First-principles data

Q: What does HSE06 give for SnS in P6_3mc, No. 186 (remark: doubtful: it includes the strain energy of another functional's geometry)?
A: The energy relative to the Imm2 phase is 137.4 meV/atom.

Task: estimate the BLYP result for YAgAl in C2/m, No. 12 (remark: doubtful: it includes the strain energy of another functional's geometry).
Answer: energy relative to the Imm2 phase 27.89 meV/atom